First-principles data

Formula; Symmetry; Functional; Remark; Formation energy referenced to the I4/mmm phases of LaAl2Si2 and LaAl2Sn2 [meV per atom]
La2Al4Sn3Si; Amm2; r2SCAN; doubtful: the cell and its end members may not have kept one structure; 9.880